At the r2SCAN+rVV10 level, a single Nb adatom on a monolayer of Nb adopting the in-plane lattice of Mo(110) (remark: this method missed its lab check on metal adatoms; the added element's arrangement is assumed) shows an adsorption energy from the free atom (negative if bound) of -5.061 eV.
According to r2SCAN+rVV10//rev-vdW-DF2, the (110) face of NbAl$_3$ (I4/mmm) (outer planes as cut: AlNb/Al2/AlNb/Al2 at depths of 0.0/1.4/2.7/4.1 Å, axes: 3.8 × 3.8 × 8.6 Å) (remark: not checked against measurements) has a work function of 4.26 eV.
According to r2SCAN+rVV10 on r2SCAN geometries, cleavage along the (111) plane of SiC (F-43m) (cleaved between atomic layers 1.89 Å apart, one surface Si-terminated and the other C-terminated) (remark: not checked against measurements) has a peak traction (in rigid separation, estimated at r2SCAN's peak opening) of 58.6 GPa.
At the CCSD(T)//PBE0-D3(BJ) level, the gas-phase reaction SnCl3I → SnCl3 + I shows a bond dissociation enthalpy at 298 K of 239.0 kJ/mol.
At the r2SCAN+rVV10 level, the reaction Cl* + H* → HCl(g) (recombinative desorption) at the two atoms of one dimer (Si-Cl and Si-H) on otherwise clean Si(001)-2×1, with one Sb atom just under the site (2.36 nm² cell) (remark: this method missed its lab check on barriers; a lower path may exist; no saddle was found) shows an activation barrier of 2.96 eV.
According to rev-vdW-DF2, the C54-TiSi$_2$(111) slab with one B atom substituted at the Ti site 1.0 Å below its Si-terminated surface (a < b < c setting, B relaxes off-site) (remark: this method missed its lab check on pure metals; the clean surface is partly reconstructed; a host atom moved far off its site; reference state: metastable, as the impurity lies lower away from the site) has a segregation energy (from the like site 4.7 Å deep, negative if this site is favored) of -1.76 eV.
At the ωB97X-D3(BJ) level, gaseous SiHCl2 shows a dipole moment of 1.08 D.
At the ωB97M-V//ωB97X-D3(BJ) level, gaseous Zn(SiMe3)2 (name: bis(trimethylsilyl)zinc) shows a Si 3p share of the orbital emptied by vertical ionization of 59 %, a Si 3s share of the orbital emptied by vertical ionization of 11 %, a H 1s share of the orbital emptied by vertical ionization of 10 %, a C 2p share of the orbital emptied by vertical ionization of 10 %, a share of the orbital emptied by vertical ionization that lies outside the free atoms' occupied shells of 9 % and a root-mean-square radius of the orbital emptied by vertical ionization of 2.6 Å.
According to r2SCAN+rVV10, La-doped polar orthorhombic ZrO$_2$ (Pca2₁) with La on 12.5% of cation sites and charge-compensating vacancies on 3.12% of O sites ((001) film, equibiaxial strain 0%, one SQS realization, cell contents Zr$_{28}$La$_4$O$_{62}$) (remark: the polar phase is strongly distorted) has a volume per cation site of 35.21 Å³, a mean polar displacement of the anions from their fluorite sites of 0.178 Å and a mean in-plane stress (positive if tensile) of 0.0 GPa.
At the DFT-r2SCAN level, heavily gallium-doped 3C-SiC (F-43m) with 1.56% silicon-site substitution (7.6×10²⁰ cm⁻³) (periodically repeated neutral dopants, lattice constants fixed at the undoped r2SCAN values) (remark: not checked against measurements) shows a mean linear lattice strain if the cell were freed of 0.108 %, a linear lattice strain per dopant density of 1.42 Å³ and a calculated change in the band gap from the dopants' lattice strain alone of 0.002 eV.
At the PBE0-D3(BJ)//ωB97X-D3(BJ) level, the gas-phase dissociative ionization e⁻ + InMe2(CH2tBu) → InMe2 + CH2tBu⁺ (rearranged) + 2 e⁻ (remark: not checked against measurements) shows a thermochemical threshold energy at 0 K of 8.90 eV.
At the ωB97X-D3(BJ) level, the gas-phase reaction Mo(MeCp)(CO)(NO) + Si(OH)2(OSiH3)2 → MoH(OSi(OH)(OSiH3)2)(MeCp)(CO)(NO) (second reactant: a molecular model of a geminal silanol; surface modeled: silica) shows a Hirshfeld charge on the Mo in the product of 0.51 e.